Simulation summary

r2SCAN ΔSCF on r2SCAN+rVV10 geometries predicts that a C atom (in C4H12HfN2; bonded to 3 H and N; C-N 1.46 Å) of the adsorbed product of the step Hf(NMe2)3* → Hf(NMe2)2* + NMe2* (earlier: Hf(NMe2)4 dissociates at its bond to NMe2) on bare wurtzite ZnO(10-10) (coverage 0.75 per nm²) (remark: not checked against measurements; the product may have lower forms) has a C 1s binding energy minus that of C bonded to 3 H and one N in Hf(NMe2)4 gas of 0.17 eV, a C 1s binding-energy shift excluding final-state relaxation (reference: C bonded to 3 H and N in the gas-phase Hf(NMe2)4 precursor) of 1.44 eV and a C 1s final-state shift referenced to C bonded to 3 H and N in gaseous TDMAHf of -1.27 eV.
PBEsol ΔSCF on r2SCAN+rVV10 geometries predicts that a C atom (in C6H15O3Ti; bonded to H, O and 2 C; one of 2 alike) of the adsorbed product of the step O-Ti(OiPr)3* + H2O → O-Ti(OH)(OiPr)2* + iPrOH (earlier: Ti(OiPr)4 binds at O-H and loses OiPr as iPrOH) on hydroxylated anatase TiO2(001) surface (4.7 terminal OH/nm²) (coverage 0.78 per nm²) (remark: not checked against measurements; the real surface's full reconstruction is left out; the product may have lower forms) has a core-level C 1s binding-energy shift (relative to C bonded to H, O and 2 C in gaseous Ti(OiPr)4) of -0.42 eV.